Crystal  Space group  Theory  Formation energy from the elements [eV atom⁻¹]
BaSrAuAg  F-43m  HSE06  -0.43
Sn2CdZnBa2  C2/m  PBEsol  -0.56
Fr2TlInCl6  Fm-3m  PBEsol+SOC  -1.50
La2C2N4ClF  Pm  r²SCAN  -1.66
AlGa2InP4  I-4  PET-OMat-S (machine-learned potential)  -0.42
Ti3MgN  Pm-3m  PBEsol  -0.81
Ag2SnSe3  Imm2  PBEsol  -0.19
AlB3P2Bi2  Cmm2  r²SCAN  0.37